## ferroelectric lithium tantalate
PBE0 results
calculated band gap: 6.19 eV
measured: band gap = 4.7 eV

## NaNO3 [P-62c]
r2SCAN results
calculated band gap: 3.04 eV